MoO3-II [P2_1/m] by rVV10 -> shortest bond length from Mo to its first coordination sphere 1.692 angstrom, longest center-to-vertex distance in the Mo coordination polyhedron 1.959 angstrom